DFT results

- TiMo2Al2 (P4/mbm): optB88-vdW electronic density of states near the Fermi level (within about 0.2 eV) 0.388 states/eV per atom
- Sc2FeC2 (C2/m): DFT (PBEsol) electronic density of states near the Fermi level (within about 0.2 eV) 0.583 states/eV per atom, spin polarization near the Fermi level 15.09 %, max. atomic spin moment ms 0.543 Bohr magnetons
- HfTaCoSi2 (I-4m2): DFT (r2SCAN) electronic density of states near the Fermi level (within about 0.2 eV) 0.473 states/eV per atom, spin polarization near the Fermi level 4.73 %, max. atomic spin moment ms 1.456 Bohr magnetons
- La3Li2Sn2 (Immm), biaxial ε∥ = -2.4%, (001) plane: DFT (r2SCAN) electronic density of states near the Fermi level (within about 0.2 eV) 0.923 states/eV per atom, strain energy Es 8.685 meV per atom, average in-plane stress (tensile positive) -1.794 GPa
- SnTe2 (tin ditelluride) (P6_3mc), +3% axial strain along [0001] at fixed cross-section: DFT-LDA electronic density of states near the Fermi level (within about 0.2 eV) 0.534 states/eV per atom
- Ag5Li3 (P4/mmm), biaxial ε∥ = +1%, (110) plane: r2SCAN+D3(BJ) electronic density of states near the Fermi level (within about 0.2 eV) 0.316 states/eV per atom, strain energy Es 0.431 meV per atom, average in-plane stress (tensile positive) 0.347 GPa
- FePt2Ni (Pmmm): rVV10 electronic density of states near the Fermi level (within about 0.2 eV) 1.124 states/eV per atom, mean magnitude of the group velocity on the Fermi surface 2.951 10⁵ m/s, spin polarization near the Fermi level -43.90 %, max. atomic spin moment ms 3.046 Bohr magnetons, magneto-crystalline anisotropy energy per atom (positive values indicate an easy axis) -0.413 meV per atom, uniaxial magnetocrystalline anisotropy constant Ku (positive for easy axis) -4.713 MJ/m³
- Ta3Re4Si (Pmmm): DFT (r2SCAN) electronic density of states near the Fermi level (within about 0.2 eV) 0.484 states/eV per atom
- Pt2RuAl4 (R3m), on the lattice of Ni2RuAl4: r2SCAN+rVV10 (remark: doubtful: the average over energy may be far from the value at the Fermi level itself, and can even change the other way) electronic density of states near the Fermi level (within about 0.2 eV) 0.510 states/eV per atom
- Fe6CoPt2Ni (P4mm): TM electronic density of states near the Fermi level (within about 0.2 eV) 0.702 states/eV per atom, spin polarization near the Fermi level -52.38 %, max. atomic spin moment ms 3.053 Bohr magnetons
- SrCd5 (F-43m): MS-PBEl electronic density of states near the Fermi level (within about 0.2 eV) 0.402 states/eV per atom
- La3Li2Ga2 (C2/m), at the lattice parameters of La3Cu2Ga2: DFT (r2SCAN) electronic density of states near the Fermi level (within about 0.2 eV) 0.823 states/eV per atom
- K2RuF6 (P-3m1): DFT-LDA electronic density of states near the Fermi level (within about 0.2 eV) 0.819 states/eV per atom, spin polarization near the Fermi level -100 %, max. atomic spin moment ms 1.496 Bohr magnetons
- BaAgAl2 (R-3m): DFT (PBEsol) electronic density of states near the Fermi level (within about 0.2 eV) 0.800 states/eV per atom, mean magnitude of the group velocity on the Fermi surface 4.094 10⁵ m/s
- alpha-Sr2VO4 (I4/mmm): DFT (r2SCAN) electronic density of states near the Fermi level (within about 0.2 eV) 0.282 states/eV per atom, spin polarization near the Fermi level 97.24 %, max. atomic spin moment ms 0.998 Bohr magnetons
- PtCoNi4 (Pmmm): DFT (PBEsol) electronic density of states near the Fermi level (within about 0.2 eV) 1.256 states/eV per atom, spin polarization near the Fermi level -69.38 %, max. atomic spin moment ms 1.799 Bohr magnetons